DFT results

molybdenum aluminum carbide Mo4AlC3 [P63/mmc, no. 194], +3% uniaxial strain along [11-20] / r2SCAN / calculated bandgap energy 0.0 eV
CuGaAl intermetallic [Pmmm, no. 47] / PBEsol / formation energy from the elements 0.0 eV atom⁻¹
ordered Sc0.5In0.25Al0.25N [R-3m, no. 166], +2% uniaxial strain along [0001], other dimensions held / PBEsol / strain energy Es 5.413 meV atom⁻¹ / longitudinal stress in uniaxial tension (+) or compression (−) 8.243 GPa
thallium germanide Tl3Ge [P63/mmc, no. 194] / PBE (remark: doubtful: it relaxed to a cell whose proportions differ from the given one's by over 8%) / formation energy from the elements 0.2 eV atom⁻¹